First-principles data

When CO2 [Pbcn, no. 60] is calculated with rVV10, the ΔE relative to Cmce is 4.97 meV atom⁻¹.